First-principles data

CrMnIrSi in F-43m was studied in r2SCAN, where its density of states within about 0.4 eV of the Fermi energy equals 0.396 states/eV per atom, its spin polarization near the Fermi level equals 38.33 % and its largest local spin magnetic moment μ_spin equals 3.960 μ_B.
Co5Rh4 in I4/mmm was studied in PBEsol, where its density of states within about 0.4 eV of the Fermi energy equals 1.450 states/eV per atom, its spin polarization near the Fermi level equals -13.47 % and its largest local spin magnetic moment μ_spin equals 1.620 μ_B.
A neutral nitrogen-site vacancy (site 4 of 7) in Al2Ga6N7P in P3m1 (periodic cell with 48 atoms) was studied in r2SCAN, where its density of states within about 0.4 eV of the Fermi energy equals 0.088 states/eV per atom.
Within OFR2, a neutral iridium-site vacancy in IrNbTa2 in P42/mmc (periodic cell with 32 atoms) is found to have a density of states within about 0.4 eV of the Fermi energy of 0.737 states/eV per atom.
InIrRhTi in I-4m2 was studied in PBEsol, where its density of states within about 0.4 eV of the Fermi energy equals 0.348 states/eV per atom.
C15 Rh2Yb was studied in SCAN+rVV10 (remark: 4f moments left out), where its density of states within about 0.4 eV of the Fermi energy equals 0.904 states/eV per atom, its spin polarization near the Fermi level equals -9.13 % and its largest local spin magnetic moment μ_spin equals 0.143 μ_B.
Within r2SCAN, Al2Co3Fe in P4/mmm is found to have a density of states within about 0.4 eV of the Fermi energy of 0.273 states/eV per atom, a spin polarization near the Fermi level of 20.37 % and a largest local spin magnetic moment μ_spin of 2.962 μ_B.
A neutral vanadium antisite on the niobium site in InNbV4 in F-43m (periodic cell with 24 atoms) was studied in r2SCAN, where its density of states within about 0.4 eV of the Fermi energy equals 1.179 states/eV per atom.
Within LDA, a neutral scandium self-interstitial in Sc3Se in Pnma (periodic cell with 32 atoms) is found to have a density of states within about 0.4 eV of the Fermi energy of 1.089 states/eV per atom.
Ga substituting for Ge in Mg2Ir5B2Ge in P4/mbm (1 in 4) was studied in HSE06, where its density of states within about 0.4 eV of the Fermi energy equals 0.122 states/eV per atom.
Within optB88-vdW, Pb substituting for In in Pt3In in C2/m (1 in 8) is found to have a density of states within about 0.4 eV of the Fermi energy of 0.646 states/eV per atom.
Rhenium substituting for iron (next to 8 Fe) in Fe3Si in Fm-3m (sublattice concentration 1/24) was studied in r2SCAN, where its density of states within about 0.4 eV of the Fermi energy equals 0.747 states/eV per atom, its spin polarization near the Fermi level equals -31.51 %, its total magnetic moment per cell equals 50.67 μ_B and its largest local spin magnetic moment μ_spin equals 2.678 μ_B.